First-principles data

InAl2N3 (R3), neutral Al-on-In antisite (site 2 of 2), 24-atom cell, from the pure elements
functional: LDA
remark: doubtful: it includes the strain energy of another functional's geometry
formation energy: -3.2 eV

Ge5Si3C6 (Cm), P substituting for Ge (site 4 of 5), 1 in 15
functional: PBEsol
substitution energy: 0.3 eV

sodium iron aluminum hydride NaFeAlH6 (P312), F_i^{0} defect, 72-atom host supercell
functional: PBEsol
remark: doubtful: the cell's symmetry or starting geometry may have kept it from a lower structure
largest spin moment on one atom: 0.139 μB

zirconium tungsten vanadium carbide Zr2WVC4 (R3m)
functional: N12
density of states within about 0.2 eV of the Fermi level: 0.411 states/eV per atom

TaIr (Pmma), Mo substituting for Ta (site 2 of 2), 1 in 12
functional: HSE06
substitution energy: 0.5 eV

V12CoPd3 (Fm-3)
functional: r2SCAN
density: 7.683 g/cm³
mean distance to the nearest neighbour: 2.421 Å
lattice constant a: 9.493 Å
mean distance from Co to its 12 nearest neighbours: 2.584 Å
mean distance from Pd to its 12 nearest neighbours: 2.677 Å

(111) neptunium dihydride surface (Fm-3m), film thickness 8.9 Å
functional: PBEsol
remark: not the ground state
surface energy: 1.1 J/m2

TaNbCAs (P-3m1), Sn substituting for As, 1 in 8
functional: rMS-RPBEl
remark: doubtful: it includes the strain energy of another functional's geometry
substitution energy: 1.5 eV

intermetallic Nb8Fe (Fmmm)
functional: PBEsol
lattice constant a: 4.529 Å
lattice constant b: 9.690 Å
lattice constant c: 13.65 Å
density: 8.863 g/cm³
mean distance to the nearest neighbour: 2.725 Å
shortest distance between two atoms: 2.722 Å

Cu6InO8 (Fm-3m), Pb substituting for In, 1 in 4
functional: LDA
density of states within about 0.4 eV of the Fermi level: 0.433 states/eV per atom

ScSbS3 (P21/m)
functional: HSE06+D3(BJ)
formation energy: -1.3 eV/atom

indium gallium sulfide InGaS2 (Cm), 2D sheet, layer number N = 1
functional: HSE03
computed smallest direct gap: 3.149 eV

ZnCdLa2As2O2 (P-4m2), O_i^{0} defect, 32-atom simulation cell, with respect to the elemental phases
functional: SevenNet-l3i5+D3(BJ) (machine-learned potential)
formation energy: -1.6 eV

D022 TaPd3 (I4/mmm), Mn substituting for Pd (site 1 of 2), 1 in 27
functional: r2SCAN
density of states within about 0.4 eV of the Fermi level: 0.377 states/eV per atom
spin polarisation near the Fermi level: -7.02 %
net spin moment of the cell: 3.598 μB
largest spin moment on one atom: 3.450 μB

intermetallic V12AlSn3 (Fm-3)
functional: SevenNet-l3i5 (machine-learned potential)
volume: 15 Å³/atom

InGa5TeSe3S2 (Cm)
functional: MACE-MPA-0 (machine-learned potential)
remark: doubtful: it includes the strain energy of another functional's geometry
formation energy: -0.5 eV/atom